HSE run on Ir2CrGaO8 (Immm) (remark: doubtful) finished: net magnetic moment = 0.08 μB/atom
GGA-PBEsol run on MgZn3Se3Te (R3m) finished: hole mass (harmonic mean over directions) = 0.255 m_e